HCl adsorbed on a clean 4H-SiC (11-20) slab (adsorbed without dissociation, 0.93/nm²) was studied in RPA@PBEsol//r2SCAN+rVV10 (remark: not checked against measurements; at best metastable, as a reacted form is lower in r2SCAN+rVV10), where its adsorption energy, negative when adsorption is favourable equals -0.33 eV.
Within rev-vdW-DF2, CO2 on the bare (010) surface of orthorhombic NiSi (Pnma, b the shortest lattice parameter) (adsorbed without dissociation, 0.89/nm²) (remark: not checked against measurements; may include a relaxation of the slab itself; the thin slab distorts; the surface is metastable, as it has a lower form) is found to have an adsorption energy, negative when adsorption is favourable of -1.07 eV.
CH3CH(CH3)CH3 adsorbed on the Al/Co termination of CoAl(110) was studied in optB88-vdW//rev-vdW-DF2 (remark: the same calculation in rev-vdW-DF2 missed its lab check), where its surface binding energy of the adsorbate, Eb (negative if bound) equals -0.54 eV and its formation energy w.r.t. CH4(g) + H2(g) equals 1.36 eV.
Within RPBE//rev-vdW-DF2, O3 coadsorbed with acac on Ir(111) (acac preadsorbed at 3.1 nm⁻²) (1.61 nm² cell, acac: acetylacetonate) (remark: the same calculation in rev-vdW-DF2 missed its lab check on clean surfaces; the layer rearranges into a higher form than its reference, and a lower one may exist; an adsorbed state may be short-lived; it may split as it lands; the layer has a lower arrangement that the search missed; the search may have missed a lower arrangement of the layer) is found to have a surface binding energy of the adsorbate, Eb (negative if bound) of -1.49 eV.
Si-terminated hexagonal MoSi2(10-11) with adsorbed CH3I was studied in optB88-vdW//rev-vdW-DF2 (remark: the same calculation in rev-vdW-DF2 missed its lab check), where its surface binding energy of the adsorbate, Eb (negative if bound) equals -0.55 eV and its formation energy taking CH4(g), HI(g) and H2(g) as reference states equals 0.08 eV.
Within rev-vdW-DF2//r2SCAN+rVV10, Ru(acac)3 adsorbed on hydroxylated monoclinic HfO2(-111), with 2.3 terminal OH and 2.3 bridging OH per nm² (adsorbed without dissociation, 0.57/nm²) (remark: not checked against measurements; partly dissociated, with a bond stretched by over 18%) is found to have an adsorption energy, negative when adsorption is favourable of -1.68 eV.
NH3 adsorbed on Ni-terminated δ-Ni2Si(100) (axes b < a < c) was studied in optB88-vdW//rev-vdW-DF2 (remark: the same calculation in rev-vdW-DF2 missed its lab check), where its surface binding energy of the adsorbate, Eb (negative if bound) equals -1.22 eV.
Hf(NEtMe)4 adsorbed on Si(100)-(2×1), with one NH2 and one H on each dimer, and every NH2 on the same side of the row (adsorbed without dissociation, 0.42/nm²) was studied in rev-vdW-DF2//r2SCAN+rVV10 (remark: not checked against measurements), where its adsorption energy, negative when adsorption is favourable equals -0.79 eV.
cyclo[CH2CH2CH2CHCH]* on Ni(111) was studied in r2SCAN+rVV10//rev-vdW-DF2 (remark: the same calculation in rev-vdW-DF2 missed its lab check), where its surface binding energy of the adsorbate, Eb (negative if bound) equals -1.35 eV and its formation energy w.r.t. CH4(g) + H2(g) equals 4.08 eV.
adsorption of TiCl4 on InP(100)-(2×2) with P–P dimers, each bonded to one H (adsorbed without dissociation, 0.72/nm²) was studied in ωB97M-V//r2SCAN+rVV10 (remark: not checked against measurements), where its adsorption energy, negative when adsorption is favourable equals -1.14 eV.
N2 on AlN(0001) terminated by a 3:1 mix of NH2 and NH3 on the top Al atoms (adsorbed without dissociation, 1.00/nm²) was studied in rev-vdW-DF2//r2SCAN+rVV10 (remark: not checked against measurements; the slab has an unscreened polarization field), where its adsorption energy, negative when adsorption is favourable equals -0.09 eV.
Within rev-vdW-DF2//r2SCAN+rVV10, BuSH adsorbed on amorphous SiO2 with 2.1 OSiMe3 and 2.1 OH per nm² (coverage 0.69 per nm², intact) (remark: not checked against measurements; one small patch, and a learned potential made the glass; the surface is metastable, as it has a lower form) is found to have an adsorption energy, negative when adsorption is favourable of -0.58 eV.
atomic Cl adsorbed on bare rutile TiO2(110) (θ = 0.87 nm⁻²) was studied in r2SCAN+rVV10 (remark: not checked against measurements; a self-trapped state could be lower; the gap nearly closes, so it's sensitive to the cell and method; depends on the slab's thickness; a bond of the surface opens), where its adsorption energy, negative when adsorption is favourable equals -0.88 eV and its adsorption energy E_ads, with ½ E(Cl2) as the adsorbate reference equals 0.43 eV.
Within ωB97M-V//r2SCAN+rVV10, AlEt3 adsorbed on a free monolayer of MoS2 (adsorbed without dissociation, 0.72/nm²) (remark: not checked against measurements; counts from the monomer, though the vapour can be largely dimers) is found to have an adsorption energy, negative when adsorption is favourable of -0.90 eV.
Within r2SCAN+rVV10, GeH2 adsorbed on hydroxylated α-Al2O3(0001), with 15.3 bridging OH per nm² (coverage 0.73 per nm², intact) (remark: not checked against measurements) is found to have an adsorption energy, negative when adsorption is favourable of -1.65 eV.
AlMe3 adsorbed on bare In0.5Ga0.5As(110) (adsorbed without dissociation, 0.69/nm²) was studied in HSE06-D3//r2SCAN+rVV10 (remark: the same calculation in r2SCAN+rVV10 missed its lab check; the alloy is an ordered stand-in; counts from the monomer, though the vapour can be largely dimers), where its adsorption energy, negative when adsorption is favourable equals -1.47 eV.
Within RPBE//rev-vdW-DF2, Rh(acac)(cod) adsorbed on Rh(111) precovered with 5.7 NH per nm² (1.57 nm² cell, acac: acetylacetonate, cod: 1,5-cyclooctadiene) (remark: the same calculation in rev-vdW-DF2 missed its lab check on clean surfaces) is found to have a surface binding energy of the adsorbate, Eb (negative if bound) of 0.49 eV.
Mo((CH3)3CN)2Cl2 adsorbed on Mo(110) precovered with 6.8 N per nm² (in-plane cell area 1.75 nm²) was studied in optB88-vdW//rev-vdW-DF2 (remark: the same calculation in rev-vdW-DF2 missed its lab check on clean surfaces; the surface itself rearranges; the layer rearranges into a higher form than its reference, and a lower one may exist; it may split as it lands), where its surface binding energy of the adsorbate, Eb (negative if bound) equals -3.40 eV.
Within vdW-DF2, TaF5 adsorbed on bare RuAl(110) (coverage 1.00 per nm², intact) (remark: the same calculation in r2SCAN+rVV10 missed its lab check; counts from the monomer, though the vapour can be largely dimers) is found to have an adsorption energy, negative when adsorption is favourable of -0.95 eV.
Within RPBE-D3//r2SCAN+rVV10, BCl3 adsorbed on hydroxylated bixbyite Y2O3(111), with 3.1 bridging OH per nm² (coverage 0.52 per nm², intact) (remark: not checked against measurements) is found to have an adsorption energy, negative when adsorption is favourable of -2.95 eV.
Within r2SCAN+rVV10, SiMe3(NMe2) adsorbed on bare C54-TiSi2(001) (adsorbed without dissociation, 0.64/nm²) (remark: not checked against measurements; the thin slab distorts; the surface is metastable, as it has a lower form; a bond of the surface opens) is found to have an adsorption energy, negative when adsorption is favourable of -1.13 eV.
Within rev-vdW-DF2, HF adsorbed on Al-terminated Al3Ti(110) (remark: this method missed its lab check) is found to have a surface binding energy of the adsorbate, Eb (negative if bound) of -0.26 eV.
Within vdW-DF2, pyridine adsorbed on θ-TaN(0001), with a full layer of NH in the places of the next N (coverage 1.12 per nm², intact) (remark: not checked against measurements; an idealized termination) is found to have an adsorption energy, negative when adsorption is favourable of -0.44 eV.
CH3CCC(CH3)O adsorbed on Ru/Si-terminated CsCl-type RuSi(110) was studied in r2SCAN+rVV10//rev-vdW-DF2 (remark: the same calculation in rev-vdW-DF2 missed its lab check), where its surface binding energy of the adsorbate, Eb (negative if bound) equals -2.72 eV and its formation energy taking CH4(g), H2O(g) and H2(g) as reference states equals 5.58 eV.